Computed values

GGA-PBEsol gives Pd$_7$Au$_3$(100) (C2/m) (film thickness 14.0 Å) an E$_{vac}$ − E$_F$ of 5.15 eV. HSE06 predicts that the (010) surface of Zn2HfO4 (Pbam) (4.8 Å film) has a calculated minimum vertical band gap of 4.555 eV. r²SCAN gives YCuPb (P6$_3$mc) an E$_f$ of -0.53 eV atom⁻¹. GGA-PBEsol gives ordered Sn$_{0.5}$Ge$_{0.25}$Si$_{0.25}$ (Cm) an a of 22.11 angstrom, a lattice parameter b of 4.269 angstrom and a cell length c of 7.020 angstrom. LDA predicts that a neutral Zn vacancy (site 5 of 8) in Zn8STe7 (R3m) (48-atom cell) has a calculated gap between the highest occupied and lowest unoccupied levels of 0.000 eV. HSE06 predicts that Li at the Mg position in MgCdZn$_4$O$_6$ (Pm) (1 out of 4) has a calculated widest gap in the density of states around E$_F$ of 2.367 eV and a calculated gap between the highest occupied and lowest unoccupied levels of 0.000 eV. optB86b-vdW predicts that Ru at the Co position (site 1 of 2) in Ca$_2$Co$_3$O$_8$ (C2/m) (1 out of 6) has a near-Fermi-level density of states (DOS, window half-width ≈ 0.4 eV) of 0.532 states/eV per atom, a spin polarisation near the Fermi level of -48.67 %, a total spin magnetic moment of the cell of 6.543 Bohr magnetons and a maximum spin magnetic moment on a single atom of 1.615 Bohr magnetons. HSE06 gives Sn at the In position in InGa$_4$BAs$_6$ (P$\bar{4}$m2) (1 out of 4) a calculated widest gap in the density of states around E$_F$ of 0.874 eV and a calculated gap between the highest occupied and lowest unoccupied levels of 0.000 eV. HSE06 gives P at the As position (site 2 of 3) in InAl$_5$N$_3$As$_3$ (Cm) (1 out of 9) (remark: doubtful: it includes the strain energy of another functional's geometry) a substitution energy of -0.45 eV. PBEsol+DMFT predicts that Sb substituting for Ni (site 1 of 2) in Ni3GeS4 (I-42m) (1 in 12) has a maximum long-time d-shell magnetic moment in the paramagnetic phase of 0.280 Bohr magnetons and a largest instantaneous d-shell moment m$_{inst}$ of 1.061 Bohr magnetons. r²SCAN gives ordered Ga$_{0.5}$Al$_{0.5}$As$_{0.25}$Sb$_{0.75}$ (P3m1) a near-Fermi-level density of states (DOS, window half-width ≈ 0.4 eV) of 0.038 states/eV per atom. BLYP predicts that CaSc$_2$Zn$_9$(100) (C2/m) (film thickness 4.3 Å) has a near-Fermi-level density of states (DOS, window half-width ≈ 0.2 eV) of 0.979 states/eV per atom. GGA-PBEsol predicts that RuIr$_2$Si$_2$ (P$\bar{3}$m1) has a near-Fermi-level density of states (DOS, window half-width ≈ 0.4 eV) of 0.569 states/eV per atom. GGA-PBEsol predicts that the (001) surface of Mg4Co (C2/c) (15.6 Å film) has a surface energy σ of 0.88 J m⁻². SevenNet-0 (machine-learned potential) gives Sc$_3$Pd$_2$Al$_3$Ga (P$\bar{6}$) a Hill shear modulus of 21.33 GPa, a Young's modulus E in the Hill approximation of 59.61 GPa, a C11 of 129.2 GPa, a C12 of 82.62 GPa, a C13 of 84.74 GPa and a C33 of 113.2 GPa. r²SCAN gives Cu at the Ni position in PtPdNi$_2$Si$_2$ (P4mm) (1 out of 8) a near-Fermi-level density of states (DOS, window half-width ≈ 0.4 eV) of 0.260 states/eV per atom. PBEsol+DMFT gives Cd at the Cu position in copper(III) fluoride (Im$\bar{3}$) (1 out of 8) a maximum long-time d-shell magnetic moment in the paramagnetic phase of 1.749 Bohr magnetons and a largest instantaneous d-shell moment m$_{inst}$ of 1.815 Bohr magnetons. r²SCAN gives a neutral H vacancy in cesium hydride (P$\bar{6}$m2) (calculated in a cell of 36 atoms) a total spin magnetic moment of the cell of 1 Bohr magnetons and a maximum spin magnetic moment on a single atom of 0.018 Bohr magnetons. GGA-PBEsol predicts that neutral antisite Ti on the Ni sublattice in ordered Hf$_{0.5}$Ti$_{0.5}$NiCuIn (P$\bar{4}$m2) (32-atom cell, chemical potentials of the pure elements) has a ΔE$_f$ of 1.78 eV. LDA gives a neutral Sn vacancy (4-fold site) in Rh$_3$Sn$_7$ (Im$\bar{3}$m) (calculated in a cell of 40 atoms) a near-Fermi-level density of states (DOS, window half-width ≈ 0.4 eV) of 0.390 states/eV per atom. LDA predicts that Se at the S position (site 4 of 4) in MnSb$_2$S$_4$ (P$\bar{1}$) (1 out of 16) (remark: not the ground state) has a total spin magnetic moment of the cell of 20 Bohr magnetons and a maximum spin magnetic moment on a single atom of 4.084 Bohr magnetons. mTASK gives the (010) surface of MgSiPAs (Cc) (16.5 Å film) a conduction band minimum below the vacuum level of 3.76 eV. GGA-PBEsol predicts that PdNi$_2$Zn$_3$ (P4/mmm) has a lowest Γ-point phonon frequency excluding acoustic modes (imaginary reported as negative) of 99.85 1/cm. LDA gives a neutral Cd vacancy in ordered Mg$_{0.5}$Cd$_{0.25}$Zn$_{0.25}$O (P4/mmm) (32-atom cell, chemical potentials of the pure elements) (remark: doubtful: it includes the strain energy of another functional's geometry) a ΔE$_f$ of 3.80 eV.